We ran PBE on tetragonal La$_{3}$YO$_{4}$Cl$_{4}$ (I4mm, tetragonal) and found that its density is 5.106 g/cm³, its mean distance to the nearest neighbour is 2.592 Å, its lattice constant a is 5.766 Å, its lattice constant c is 13.92 Å and its mean distance from the Y site to its 4 nearest neighbours is 2.252 Å.